First-principles data

[r2SCAN] Ga₂InSr (#62): imaginary dielectric function ε_2 (interband only) at 3 eV = 17, imaginary dielectric function ε_2 (interband only) at 5 eV = 5.4